{"formula": "intermediate in the aqueous cleavage of the Si-Br bond of SiH2(SiH3)-Br (a cluster model of silicon after a halogen's etch) by HF", "case": "3 further explicit waters, etchant at 1 mol/L, associative path; at this point: adduct", "xc": "ωB97M-V/SMD//B3LYP-D4", "Wiberg bond order (WBO) of the silicon–bromine bond to the leaving group": 0.32, "IAO net charge q(Si) of the central atom [e]": 0.78, "IAO charge on the leaving Br [e]": -0.74, "WBI(Si–F, new bond)": 0.45}
{"formula": "intermediate in the aqueous cleavage of the Si-Br bond of Si(SiH3)3-Br (a cluster model of silicon after a halogen's etch) by water (helped by HF)", "case": "3 further explicit waters, etchant at 1 mol/L, associative path; at this point: adduct", "xc": "ωB97M-V/SMD//B3LYP-D4", "Wiberg bond order (WBO) of the silicon–bromine bond to the leaving group": 0.29, "IAO net charge q(Si) of the central atom [e]": 0.32, "IAO charge on the leaving Br [e]": -0.67, "WBI(Si–O, new bond)": 0.45}